Computed values

Task: estimate the r2SCAN+rVV10 result for the hydroxylated (001) surface of anatase TiO2, carrying 4.7 terminal OH per nm², with 3.1 HF per nm² adsorbed (surface unit cell of 1.28 nm²) (remark: from a provisional projection).
Answer: mean F-Ti ICOHP (added F bonded to 1 Ti) -5.45 eV and mean F-Ti bond order ICOBI (added F bonded to 1 Ti) 0.76

Task: estimate the r2SCAN+rVV10 result for initially clean TiN(100) with 8.4 nm⁻² of N replaced, each by 3 F (surface unit cell of 0.71 nm²) (remark: a rebuilt layer, which a real surface needn't reach; from a provisional projection).
Answer: mean F-Ti ICOHP (added F bonded to 3 Ti) -2.31 eV and mean F-Ti bond order ICOBI (added F bonded to 3 Ti) 0.25